{"formula": "La-Ag-Al compound La4AgAl", "sg": "P4/mmm", "xc": "GGA-PBEsol", "atomic volume [Å^3/atom]": 28.3}
{"formula": "LiFePb2O6 (lithium iron lead oxide)", "sg": "R3", "xc": "MS-B86bl", "remark": "doubtful: the cell isn't fully relaxed", "atomic volume [Å^3/atom]": 11.9}
{"formula": "Ti-Mo compound Ti4Mo", "sg": "P21/m", "xc": "MACE-MPA-0 (machine-learned potential)", "atomic volume [Å^3/atom]": 16.6}
{"formula": "Zr2S3 (zirconium sulfide)", "sg": "C2/m", "xc": "GGA-PBEsol", "atomic volume [Å^3/atom]": 19.6}
{"formula": "Sc-Pt compound ScPt5", "sg": "P6/mmm", "xc": "r²SCAN", "atomic volume [Å^3/atom]": 17.6}
{"formula": "Ba-Sr-Ca compound Ba2Sr3Ca4", "sg": "C2/m", "xc": "r²SCAN", "atomic volume [Å^3/atom]": 52.3}
{"formula": "LaScZrPt2", "sg": "F222", "xc": "r²SCAN", "atomic volume [Å^3/atom]": 23.1}
{"formula": "Pb6STeSe4", "sg": "Cm", "xc": "GFN1-xTB (tight binding)", "atomic volume [Å^3/atom]": 26.2}
{"formula": "ordered ZnSe0.125Te0.875", "sg": "Pmm2", "xc": "GGA-PBEsol", "atomic volume [Å^3/atom]": 27.2}
{"formula": "WInO4 (tungsten indium oxide)", "sg": "P-3m1", "xc": "PET-OMat-S (machine-learned potential)", "atomic volume [Å^3/atom]": 19.4}
{"formula": "Ga3Al2N3P2", "sg": "R3m", "xc": "PET-MAD-S 1.6 (machine-learned potential)", "atomic volume [Å^3/atom]": 14.3}
{"formula": "IrRhGe4 (iridium rhodium germanide)", "sg": "I41/amd", "xc": "PET-OMAD-S (machine-learned potential)", "atomic volume [Å^3/atom]": 16.9}